DFT results

With GGA-PBEsol, we obtain for a substitutional Zn impurity (ZnAl) (site 1 of 2) in Al [P4132, no. 213] (1 out of 40) a substitution energy of 0.09 eV.